According to DD-PBE0 on HSE06 geometries, B on Si's site next to interstitial H in α-quartz SiO2 in P3221 (charge -1, spin 1/2, about C1 symmetry, nucleus: O with 2 Si at 1.60 to 1.63 Å, 2.35 Å from the atom with the most spin) (remark: this charge is never the stable one) has an isotropic ¹⁷O hyperfine coupling a of -28.1 MHz, an axial ¹⁷O hyperfine coupling b (A∥ = a + 2b) of -3.93 MHz, a quadrupole coupling eQVzz/h of ¹⁷O of -5.82 MHz and a net spin on the atom (in its Voronoi cell) of 0.022 electrons. At the PBEsol on HSE06 geometries level, a tantalum atom occupying a hafnium lattice site in monoclinic HfO2 (charge -1, spin 1, about C1 symmetry, nucleus: O with 3 Hf at 2.12 to 2.24 Å and 1 Ta at 2.21 Å, 2.21 Å from the atom with the most spin) shows an isotropic ¹⁷O hyperfine coupling a of 0.98 MHz, an axial ¹⁷O hyperfine coupling b (A∥ = a + 2b) of -2.65 MHz, a quadrupole coupling eQVzz/h of ¹⁷O of -1.28 MHz and a net spin on the atom (in its Voronoi cell) of 0.072 electrons.